[PBEsol] Na2GeS3 (Cmc21): minimum principal piezoelectric strain coefficient for a field along the polar axis = -4.8 pC/N, maximum thickness-shear mode (TSM) coupling k² = 3.7 %, maximum effective transverse piezoelectric coefficient e31,f = 0.24 C/m², highest thin-film figure of merit for energy harvesting (e31,f²/ε) = 0.7 GPa
[HSE06] AlPS4 (P-42c): calculated Eg = 3.7 eV
[r2SCAN] Y2Al2I (P63/mmc): r2SCAN square-wire resistivity ρ (w = 8 nm, T = 300 K) = 33.8 μΩ-cm
[r²SCAN+rVV10] HgTi2Si2N5 (R-3m): mass per unit volume = 6.06 g/cm^3, crystal binding energy relative to isolated atoms = 5.79 eV per atom, DOS at EF = 0.16 per eV per atom
[r2SCAN] NbN (P-62m): formation energy per atom = -1.3 eV per atom [expt.: NbN (phase not stated): formation enthalpy = -56.2 kcal/mol (298 K)]
[HSE06] Ge(NH2)2 (Pbcn): calculated Eg = 1.7 eV
[r²SCAN+rVV10] CaB3C3 (P-62m): calculated Eg = 0.0 eV
[r2SCAN] PtCu2Zn (P4/mmm): r2SCAN electron-phonon resistivity at 300 K in the lowest-resistivity direction = 3.48 μΩ-cm, ρ_max/ρ_min over crystal directions in r2SCAN = 2.3, resistivity due to phonon scattering at 77 K, calculated with Ziman's formula = 0.78 μΩ-cm, temperature coefficient of the phonon-limited resistivity at 300 K in r2SCAN = 0.353 % per K, τ_Drude (300 K, r2SCAN) = 26.9 fs, Drude plasma frequency calculated with r2SCAN = 6.52 eV